Simulation summary

rVV10 gives TaSe2 in C2/m a computed band gap of 0.00 eV. In the lab, TaSe2 (phase not stated) shows a band gap of 0 eV (a metal, no gap).

hybrid DFT (HSE06) gives the (010) surface of CdSnAsSb in Cc (4.5 Å film) a computed band gap of 1.40 eV.

r2SCAN+SOC predicts that Sr2Au2Sb in P4/mbm, no. 127 has a computed band gap of 0.00 eV.

hybrid DFT (HSE06) gives a GdRhSi(110) slab in Pnma, no. 62 (7.3 Å thin film) a computed band gap of 0.00 eV.